First-principles data

With PBEsol, we obtain for a (100) slab of monoclinic Pt2IrLa3 (C2/m, No. 12) (13.7 Å thick film) a DOS near EF (about ±0.2 eV) of 0.643 states/eV per atom.

Calculations on a (100) slab of orthorhombic SnZr2 (Pnma, No. 62) (5.9 Å thick film) with r2SCAN+SOC yield a DOS near EF (about ±0.2 eV) of 1.064 states/eV per atom.